DFT results

| formula | space group | case | functional | remark | log₁₀ cv for 50% F trapping at 100 °C (cv in vacancies per host atom) | log₁₀ cv for 50% F trapping at 400 °C (cv in vacancies per host atom) | log₁₀ cv for 50% F trapping at 800 °C (cv in vacancies per host atom) |
|---|---|---|---|---|---|---|---|
| TiSi2 | Fddd | one F atom captured by the Si monovacancy | r²SCAN+rVV10 on rescaled r²SCAN geometries | not checked against measurements | -42.1 | -23.5 | -14.9 |
| Mo3Si | Pm-3n | one F atom captured by the Mo monovacancy | r²SCAN+rVV10 on rescaled r²SCAN geometries | not checked against measurements | -46.5 | -25.9 | -16.4 |